First-principles data

* (0001)-oriented α-Al2O3 with its surface hydroxylated to 15.3 bridging OH per nm², Hf atom (in C6H16HfN2; bonded to 2 N, and to 3 O of the surface) of the adsorbed product of the step O-H* + O-Hf(NEtMe)3* → (O)2Hf(NEtMe)2* + HNEtMe (earlier: Hf(NEtMe)4 binds at O-H and loses NEtMe as HNEtMe), areal coverage of 0.73 per square nanometer: PBEsol ΔSCF on r²SCAN+rVV10 geometries (remark: its lab check passed, but had no case like this; its calibration, in a metal, may not carry over; the product may have lower forms; less sure for a transition metal in a compound) Hf 4f7/2 BE (vs. E_vac of the adsorbate-free surface, one-point calibration to experiment) 19.42 eV
* CCHCHCHC(a) → CHCHC(a) + CHC(a) on the ruthenium (10-11) surface: r²SCAN+rVV10//rev-vdW-DF2 (remark: not checked against measurements) ΔrE for separately adsorbed species -0.02 eV
* an interstitial O2 molecule in amorphous In-Ga-Zn oxide (In:Ga:Zn = 2:1:2), at a site beside a void where it rests at charge 0 as a triplet O2 molecule, with O bonded to no metal, and O bonded to no metal: HISS (remark: a learned potential made the glass; not checked against measurements, and a related check on crystals missed; one site in one model) effective correlation energy U_eff 0.55 eV
* Al-doped ferroelectric orthorhombic HfO2 (Pca2_1, 12.5% of cation sites) with charge-compensating vacancies on 3.12% of the O sites and the dopants successively filling adjacent cation planes perpendicular to the a axis, zero stress, Hf28Al4O62 supercell, homogeneous polarization switching via the tetragonal phase: PBEsol (remark: not checked against measurements; the tetragonal structure is distorted) polarization reversal barrier 50.8 meV per formula unit, energy offset of the reversed-polarization state from the starting state, without dopant migration 18.6 meV per formula unit, half the switched polarization along c 36.6 μC cm⁻²
* gaseous Ru(PF3)2⁻, doublet, anion of: bis(trifluorophosphine)ruthenium: ωB97X-D3(BJ) center-to-ligand Ru-P separation 2.099 Å, θ_P-Ru-P 113 deg
* gallium mononitride, mercury incorporated on the gallium sublattice, overall spin moment 1 μB when the defect charge is 0, 0 μB when it is -1: HISS (remark: from an extrapolated curve; such barriers missed their lab check, and real ones can be far lower) hole capture barrier Eb (classical, CCD, initial charge state q = -1) 0.16 eV
* hydroxyl-terminated monoclinic HfO2 (-111) (terminal OH: 2.3 nm⁻², bridging OH: 2.3 nm⁻², H2O: 2.3 nm⁻²), O atom (in C2H3O2; bonded to C; accepting 3 H bonds from O) of reacted acetic acid (split into C2H3O2 (on Hf) and H (on O)), areal coverage of 0.76 per square nanometer: PBEsol ΔSCF on r²SCAN+rVV10 geometries (remark: not checked against measurements; other products may be lower) O 1s core-level shift with respect to C-bound O in gaseous AcOH -1.50 eV
* reaction Al(acac)* → Al* + acac* on Al/Sc-terminated Al3Sc(111), acac: acetylacetonate: rev-vdW-DF2 (remark: this method puts whole depositions too far uphill) ΔrE for separately adsorbed species -0.10 eV
* [TiF(H2O)5]²⁺ + F⁻ = [TiF2(H2O)4]⁺ + H2O in aqueous solution: PBE0-D3(BJ)/SMD//B3LYP-D4 with no outer waters (remark: the same calculation in ωB97M-V/SMD missed its lab check; the method's mean absolute error on like measurements is 8.8 log units) log10 of the stability constant at 25 °C 22.2
* amorphous phase of InGaZnO4 (270 K/ps quench), O atom (bonded to 1 In, 2 Ga and 1 Zn; 2.82 Å from the defect) at interstitial H (charge -1; as H on metal; nearest metals Ga at 1.6 Å, Zn at 2.5 Å, Zn at 2.8 Å, Ga at 3.1 Å and Ga at 3.2 Å): r2SCAN (remark: not checked against measurements; a learned potential made the glass; usually not the lowest form at this charge; without the cell's charged background, about 0.2 eV higher per unit of positive charge; with the core hole its sign may differ) initial-state O 1s core-level binding energy shift relative to the O average in the defect-free film 0.06 eV, initial-state O 1s core-level binding energy shift relative to the same atom in the defect-free structure -0.02 eV
* dizirconium silicide in I4/mcm, #140: PBEsol + defect scattering theory (remark: not checked against measurements; this defect holds the excess only above a site fraction of about 2e-09 at 400 °C) off-stoichiometry residual resistivity coefficient per at.% Zr excess, for Zr atoms occupying Si sites at low defect concentration 75.2 uOhm cm
* gaseous AsO(OH), name: hydroxooxoarsenic: ωB97X-D3(BJ) harmonic frequency ω_1 (of 6 modes, lowest first) 310 cm⁻¹, harmonic frequency ω_2 (of 6 modes, lowest first) 545 cm⁻¹, harmonic frequency ω_3 (of 6 modes, lowest first) 723 cm⁻¹, harmonic frequency ω_4 (of 6 modes, lowest first) 941 cm⁻¹, harmonic frequency ω_5 (of 6 modes, lowest first) 1058 cm⁻¹, harmonic frequency ω_6 (of 6 modes, lowest first) 3803 cm⁻¹
* silicon nitride wet-etch step in which water, aided by HF, cleaves the Si-N bond of the model cluster Si(NH2)3-NH2 in aqueous solution, plus 3 explicit H2O, etchant conc. 1 M, proceeding associatively: ωB97M-V/SMD//B3LYP-D4 (remark: this method missed its lab check; ωB97M-V's Si-N barriers are far below those from measured etch rates) activation free energy at 25 °C (largest rise from the reactants or any earlier minimum, on or off the pathway) 60.3 kJ/mol, log10 of the Eyring rate constant per bond (s⁻¹) at 25 °C and 1 M etchant 2.2, dilute-limit log k at 25 °C (k = second-order Eyring rate constant per bond in M⁻¹ s⁻¹) 9.4
* α-cristobalite SiO2(101) with 4.9 single Si-OH groups per nm², reaction O-SiMe3* + [AlMe2(OiPr)]2 → O-Al2Me3(OiPr)2* + SiMe4 (inhibitor's displacement; following O-H* + SiMe3(NMe2) → O-SiMe3* + HNMe2; the grafted Si is bonded to one O of the surface), lateral cell area of 1.63 nm²: RPBE//r²SCAN+rVV10 (remark: not checked against measurements) ΔE_ads before reaction (negative if bound) 0.50 eV, net reaction energy including product desorption, from separated reactants to separated products -0.19 eV, E_rxn at the most stable site found (separated products vs. separated reactants) -0.36 eV, pre-desorption reaction energy, from separated reactants to adsorbed products 0.09 eV, desorption energy of the gaseous product -0.28 eV
* amorphous indium gallium zinc oxide (In:Ga:Zn = 1:3:6 in atomic ratio) with interstitial hydrogen, 154-atom supercell, sample 8: HISS + transition-state theory with r²SCAN prefactors (remark: a learned potential made the glass; the activation energy is too high, to judge by measurements) Arrhenius activation energy of the defect diffusivity (q = +1, 100–400 °C) 1.29 eV, log10 of the diffusion pre-exponential factor D0 in cm²/s, charge state +1, 100 to 400 °C -1.0
* indium zinc oxide (amorphous, 1 In per 1 Zn), O atom (bonded to 3 In and 1 Zn; to 2 In and 1 Zn without the defect; 3.20 Å from the defect) at interstitial H (charge +1; as a hydroxyl; nearest metals In at 2.5 Å, In at 2.7 Å, In at 2.7 Å, Zn at 2.8 Å and Zn at 2.9 Å): r2SCAN (remark: such values missed their lab check; a learned potential made the glass; includes a lasting rearrangement of the glass) ¹⁷O quadrupolar coupling constant C_Q 1.16 MHz, η (EFG) 0.14
* boron nitride in F-43m, #216, under uniaxial tension along [110], all other stress components relaxed: r2SCAN lateral strain ε_lat normal to the plane containing the load axis and [001] at 1% longitudinal tensile strain 0.0 %, lateral strain ε_lat normal to the plane containing the load axis and [001] at 2.5% longitudinal tensile strain 0.0 %, lateral strain ε_lat normal to the plane containing the load axis and [001] at 5% longitudinal tensile strain 0.0 %, lateral strain ε_lat normal to the plane containing the load axis and [001] at 7.5% longitudinal tensile strain -0.1 %, lateral strain ε_lat normal to the plane containing the load axis and [001] at 10% longitudinal tensile strain -0.1 %, lateral strain ε_lat normal to the plane containing the load axis and [001] at 12.5% longitudinal tensile strain -0.2 %
* tantalum trialuminide in I4/mmm, #139, D0_22 phase at stoichiometry: r²SCAN + transition-state theory with r²SCAN vibrations (remark: this method missed its lab check on diffusion in compounds; a lower path may exist) Ea(Df.u., ∥ c, 300 °C) for net transport of whole formula units, non-tracer 4.67 eV, log10[Df.u. (cm² s⁻¹)] for net mass transport, not tracer diffusion, at 100 °C, ∥ c -62.5, log10[Df.u. (cm² s⁻¹)] for net mass transport, not tracer diffusion, at 300 °C, ∥ c -40.4, log10[Df.u. (cm² s⁻¹)] for net mass transport, not tracer diffusion, at 400 °C, ∥ c -34.3, pre-exponential term of the formula-unit diffusion coefficient for net transport in the c direction (not a tracer diffusivity) 5 cm²/s, ΔV* of the net-transport diffusivity of whole formula units (not tracer), along c 1.62 atomic volumes
* gas-phase reaction Ga(iPr-amd)3 → Ga(iPr-amd)2 + iPr-amd, iPr-amd: N,N'-diisopropylacetamidinato: a collision-limit estimate on ωB97M-V//PBE0-D3(BJ) (remark: not checked against measurements) log10(k∞,max/s⁻¹) at 200 °C -18.1, log10(k∞,max/s⁻¹) at 300 °C -11.0, log10(k∞,max/s⁻¹) at 400 °C -6.1
* gas-phase ligand-exchange reaction PtCl2(CO)2 + Zn(C2H5)2 → Pt(C2H5)Cl(CO)2 + Zn(C2H5)Cl: transition-state theory with Eckart tunneling on ωB97M-V//ωB97X-D3(BJ) (remark: not checked against measurements) log10 k_HPL at 100 °C (k in cm³/molecule/s) -19.3, log10 k_HPL at 200 °C (k in cm³/molecule/s) -18.6, log10 k_HPL at 300 °C (k in cm³/molecule/s) -18.1, log10 k_HPL at 400 °C (k in cm³/molecule/s) -17.7
* SiCl4 adsorbed on bare Si(100), with buckled dimers (p(2×2)), coverage 0.85 per nm², intact: r²SCAN+rVV10 (remark: at best metastable, as a reacted form is lower in r2SCAN+rVV10) adsorbate charge state from Bader charge analysis (net charge, electron gain negative) -0.03 e, change in vacuum level on adsorption -0.26 eV
* decomposition of chemisorbed or physisorbed CH4 to surface-bound CH3 and H on Co/Si-terminated CoSi(100): harmonic transition-state theory on optB88-vdW//rev-vdW-DF2 (remark: the same calculation in rev-vdW-DF2 missed its lab check on barriers) log10(kf/s⁻¹) at 200 °C 4.4, log10(kf/s⁻¹) at 300 °C 5.6, log10(kf/s⁻¹) at 400 °C 6.4, log10(k_rev/s⁻¹) at 300 °C, per site at unit coverages 8.8, common logarithm of the reaction probability per molecule striking the surface from the gas at 300 °C -6.0
* adsorbed HCN on Al/Rh-terminated RhAl(110): rev-vdW-DF2 (remark: this method missed its lab check on binding energies) adsorption free energy in the harmonic approximation at 200 °C and 10 Pa -0.11 eV, adsorption free energy in the harmonic approximation at 300 °C and 10 Pa 0.14 eV, adsorption free energy in the harmonic approximation at 400 °C and 10 Pa 0.39 eV
* bare Cu(111), Hf atom (bonded to 4 F, and to 2 Cu of the surface) of intact adsorbed HfF4, coverage 1.14 per nm²: PBEsol ΔSCF on r²SCAN+rVV10 geometries (remark: not checked against measurements; less sure for a transition metal in a compound) EB(Hf 4f7/2) + Φ(adsorbate-free surface) − EB(Hf 4f7/2 of Hf bonded to 4 F in gas-phase HfF4) -3.66 eV
* Ga dangling bond (backed by three N) with Si in place of the Ga near the interface of Si3N4 on the polar faces of GaN, Ga-face GaN(0001)/Si3N4, interface no. 1, 0.6 Å on the GaN side: r2SCAN (remark: one site in one model; not checked against measurements) passivation reaction energy (negative if exothermic) exchanging atoms with Si and α-Ga (Fermi level at mid-gap of GaN) -0.27 eV
* F at the coincidence interface of Rh(111) with β-Si3N4(0001), one solute atom per 1.56 nm², matched at 25:3 surface cells, rotated by 30°, Si3N4 strained by 2% and 2%: PBEsol (remark: the same calculation in r2SCAN missed its lab check; an idealized interface, with no sites tried inside the Si3N4; includes a transfer of charge that parted faces wouldn't have) Rice-Wang embrittlement energy per solute atom, signed negative for embrittlers and positive for cohesion enhancers, solute ending up on the Si3N4 fracture surface -2.59 eV
* amorphous In-Ga-Zn-O (In:Ga:Zn = 1:1:4), O atom (neighbours Ga at 1.94 Å (which has 5 O), Zn at 2.00 Å (4 O), Zn at 2.11 Å (5 O), In at 2.11 Å (5 O)), pristine, quenched model 1, 1 eV broadening, energies calibrated against the measured ZnO peak: r²SCAN with a full core hole (remark: such values missed their lab check; a learned potential made the glass) O K-edge XANES onset energy at σ = 0.25 Mb 531.97 eV, intensity-weighted mean energy of the O K-edge absorption (528–548 eV) 538.72 eV, energy position of peak 1 of 2 in the O K-edge X-ray absorption near-edge structure 535.7 eV, hν at the 2nd of 2 O K-edge absorption maxima 538.1 eV
* elementary step CO2* → CO* + O* on Si-terminated MoSi2(112) (tetragonal phase) at an initial O* coverage of 12.1 nm⁻², lateral cell area: 1.24 nm²: optB88-vdW//rev-vdW-DF2 (remark: the same calculation in rev-vdW-DF2 missed its lab check on clean surfaces' barriers; the surface itself rearranges; the layer has a lower arrangement that the search missed; the barrier may be too high, as the path starts above the reactants' lowest state; the layer rearranges into a higher form than its reference, and a lower one may exist; may include a further rebuilding of the surface) forward barrier Ea,fwd, referenced to the adsorbed reactant 0.88 eV
* bare Ir(111), aniline adsorbed, 1.02 nm² cell: transition-state theory on rev-vdW-DF2//r²SCAN+rVV10 (remark: this method missed its lab check on desorption) Arrhenius activation energy for molecular desorption (250 °C) 2.37 eV, log10 k_des (k_des in s⁻¹) for desorption of the intact molecule at 150 °C -7.8, log10 k_des (k_des in s⁻¹) for desorption of the intact molecule at 250 °C -2.3, log10 k_des (k_des in s⁻¹) for desorption of the intact molecule at 350 °C 1.3, log10 k_des (k_des in s⁻¹) for desorption of the intact molecule at 450 °C 4.0
* the reaction CH3CHO* + O* → CH3CO* + OH* on Mo(110): rev-vdW-DF2 (remark: a lower path, on which other bonds change too, may exist) length of the breaking C-H bond in the transition state 1.54 Å, H–O distance in the transition state, forming bond 1.22 Å, transition-state imaginary-mode wavenumber with immobile slab atoms, sign dropped 1389 cm⁻¹, total net Bader charge of the adsorbed species in the TS geometry -1.85 e, zero-point energy contribution to the forward activation barrier -0.11 eV
* a single Pt adatom on Al(111): transition-state theory on RPBE with r²SCAN+rVV10's prefactor (remark: the same calculation in r2SCAN+rVV10 missed its lab check on barriers; the prefactor is assumed, and may be tenfold off) Γex per path for adatom exchange with a surface atom at 25 °C 38000 s⁻¹, Γex per path for adatom exchange with a surface atom at 100 °C 1.4e+06 s⁻¹, Γex per path for adatom exchange with a surface atom at 250 °C 8.7e+07 s⁻¹, Γex per path for adatom exchange with a surface atom at 400 °C 8.6e+08 s⁻¹
* zero-bias junction of FE ZrO2(001) (Pca2_1) with Ti-terminated TiN(111) on both sides, 8 cation planes thick, rock-salt TiN strained to fit the film, abrupt single-domain model, polarization counted from cubic fluorite, at the interface that the polarization points away from: r²SCAN+rVV10 (remark: not checked against measurements) interlayer spacing between the last cation layer of the film and the first electrode layer 2.77 Å, out-of-plane buckling of the electrode's atomic layer adjacent to the film 0.17 Å, electrode Bader charge (half nearest the interface) 5.90 e/nm², mean O Bader charge (outermost O sites of the film) -1.41 e, maximum height of the film's O atoms above its outermost cation plane 1.64 Å